1. Be1 Po1 (P63mc): r2SCAN+rVV10 electron band mass 0.34 m_0
2. Cs2 F6 Mn1 Na1 (C2/m): r2SCAN+U ΔE_f -3.01 eV per atom
3. La6PuO12 (R-3): DFT-r2SCAN energy above the convex hull 0.0 meV/atom, atomization energy per atom 6.79 eV per atom, mass per unit volume 6.69 g/cc, formation energy per atom including spin-orbit coupling -3.609 eV per atom
4. B2 O6 Sr1 U1 (R-3): r2SCAN+U shifted to the HSE06 gap n_o(589 nm) 1.80, refractive index at 589 nm for light polarized along c 1.73